Calculated properties

GGA-PBE run on ScTi3N4 (space group Pm-3m) finished: volume = 10 Å³/atom